Simulation summary

crystal	symmetry	system	theory	remark	result
IrGeSe	P2_1	-	PET-OMAD-S (machine-learned potential)	without LO-TO splitting	highest optical phonon frequency at Γ 320 cm-1
Ac2CoSnO6	C2/m	point defect Va_Ac (q = 0), cell size N_atoms = 30	r2SCAN+rVV10	not the ground state	net spin magnetisation per cell 12 μB; largest single-site spin moment (m_max) 3.014 μB